Computed values

Compound	Space group	Case	Theory	Remark	Result
MoTaS2Se2	-	nanosheet	WC	-	density of electronic states g(E) within roughly 0.2 eV on either side of the Fermi level 0.527 states/eV per atom
LuHgSn2	P4/nmm	-	rev-vdW-DF2	-	density of electronic states g(E) within roughly 0.2 eV on either side of the Fermi level 0.463 states/eV per atom
CuAg	P2_1/m, #11	+1.5% [001] uniaxial strain, lateral dimensions fixed	TM	-	density of electronic states g(E) within roughly 0.2 eV on either side of the Fermi level 0.316 states/eV per atom
AlNiRu2	Fm-3m, #225	biaxially strained by +1% in the (001) plane	revTPSS	-	density of electronic states g(E) within roughly 0.2 eV on either side of the Fermi level 1.141 states/eV per atom; average Fermi velocity 2.702 10⁵ m/s
Pt2HfSe5Te	P3m1, #156	-	r²SCAN	doubtful: the average over energy may be far from the value at the Fermi level itself, and can even change the other way	density of electronic states g(E) within roughly 0.2 eV on either side of the Fermi level 0.101 states/eV per atom
AlGa2As3	F222, #22	in the Ga2AlSb3 lattice	GGA-PBEsol	-	density of electronic states g(E) within roughly 0.2 eV on either side of the Fermi level 0.399 states/eV per atom
CdAgY2	P4/mmm, #123	biaxially strained by +3.6% in the (001) plane	GGA-PBEsol	-	density of electronic states g(E) within roughly 0.2 eV on either side of the Fermi level 0.948 states/eV per atom; average Fermi velocity 3.112 10⁵ m/s; mean in-plane stress (negative in compression) 2.638 GPa
InBNSb	P3m1, #156	-	GGA-PBEsol	-	density of electronic states g(E) within roughly 0.2 eV on either side of the Fermi level 0.222 states/eV per atom
Cd4Pd2GaAl	P-6m2	on the lattice of Mg4Pd2GaAl	HSE	-	density of electronic states g(E) within roughly 0.2 eV on either side of the Fermi level 0.186 states/eV per atom
PtNbSTe3	P3m1, #156	-	r²SCAN+rVV10	-	density of electronic states g(E) within roughly 0.2 eV on either side of the Fermi level 0.701 states/eV per atom
Cd4PbTe5	R-3m	at 3 GPa	GGA-PBEsol	doubtful	density of electronic states g(E) within roughly 0.2 eV on either side of the Fermi level 0.286 states/eV per atom
SnSTe	P3m1, #156	-	MS-PBEl	-	density of electronic states g(E) within roughly 0.2 eV on either side of the Fermi level 0.275 states/eV per atom
Co4HfGe3	I4/mmm, #139	-	HSEsol	doubtful: it relaxed to a cell whose proportions differ from the given one's by over 8%	density of electronic states g(E) within roughly 0.2 eV on either side of the Fermi level 0.200 states/eV per atom; spin polarisation of the electronic states near the Fermi level 67.97 %; second-order elastic constant C11 224.3 GPa; second-order elastic constant C12 188.7 GPa; second-order elastic constant C13 139.4 GPa; second-order elastic constant C33 272.6 GPa
Al5CuIrMo	P3m1, #156	-	rev-vdW-DF2	-	density of electronic states g(E) within roughly 0.2 eV on either side of the Fermi level 0.565 states/eV per atom
Cd4Al2Sr3	C2/m, #12	-	LDA	-	density of electronic states g(E) within roughly 0.2 eV on either side of the Fermi level 0.503 states/eV per atom
fluorite-type Sn2Pt	-	biaxially strained by +1.5% in the (111) plane	MS1	-	density of electronic states g(E) within roughly 0.2 eV on either side of the Fermi level 0.326 states/eV per atom; average Fermi velocity 8.871 10⁵ m/s; strain energy 5.285 meV atom⁻¹; mean in-plane stress (negative in compression) 2.464 GPa